Within DFT-r2SCAN, ZnRu2B2 (P4/mbm) is found to have a density of 9.396 g/cm³, a mean distance to the nearest neighbour of 2.197 Å, a lattice constant a of 6.007 Å, a lattice constant c of 2.832 Å and a mean distance from the Zn site to its 14 nearest neighbours of 2.607 Å.
TaWB (Cmcm, no. 63) was studied in DFT-r2SCAN, where its density equals 16.22 g/cm³, its mean distance to the nearest neighbour equals 2.253 Å, its lattice constant a equals 3.252 Å, its lattice constant b equals 14.91 Å, its lattice constant c equals 3.170 Å and its mean distance from the Ta site to its 6 nearest neighbours equals 2.406 Å.
Within DFT-r2SCAN, BeZn4SSe4 (R3m) is found to have a density of 4.893 g/cm³, a mean distance to the nearest neighbour of 2.349 Å, a lattice constant a of 3.898 Å, a lattice constant c of 47.86 Å and a mean distance from the Be site to its 4 nearest neighbours of 2.316 Å.
NaAgPbCdCl$_6$ (R3, no. 146) was studied in DFT-r2SCAN, where its density equals 4.187 g/cm³, its mean distance to the nearest neighbour equals 2.680 Å, its lattice constant a equals 6.980 Å, its lattice constant c equals 18.70 Å, its mean distance from Na to its 6 nearest neighbours equals 2.815 Å and its mean distance from Ag to its 6 nearest neighbours equals 2.781 Å.
antiperovskite Sr$_3$SnO (under biaxial strain of -1.2% in the (001) plane) was studied in DFT-r2SCAN, where its density equals 4.930 g/cm³, its mean distance to the nearest neighbour equals 2.763 Å, its shortest distance from Sn to its first shell of neighbours equals 3.596 Å, its longest distance from Sn to its first shell of neighbours equals 3.629 Å and its strain normal to the (001) plane equals 0.630 %. Experimentally, unstrained Sr3SnO (perovskite type, Pm-3m) has a density of 4.78 g/cm³.
KRbTlI3 (C2/c) was studied in DFT-r2SCAN, where its density equals 4.240 g/cm³, its mean distance to the nearest neighbour equals 3.542 Å, its lattice constant a equals 8.803 Å, its lattice constant b equals 15.24 Å, its lattice constant c equals 8.780 Å and its β of the conventional cell equals 109.3 °.
Within DFT-r2SCAN, Ba$_2$ZnWS$_6$ (Fm$\bar{3}$m, no. 225) is found to have a density of 5.223 g/cm³, a mean distance to the nearest neighbour of 2.596 Å, a lattice constant a of 9.693 Å and a mean distance from the S site to its 2 nearest neighbours of 2.423 Å.
Within DFT-r2SCAN, In$_3$Al$_2$N$_5$ (Imm2, no. 44) is found to have a density of 5.852 g/cm³, a mean distance to the nearest neighbour of 1.974 Å, a lattice constant a of 3.329 Å, a lattice constant b of 16.75 Å, a lattice constant c of 4.768 Å and a mean distance from In to its 4 nearest neighbours of 2.153 Å.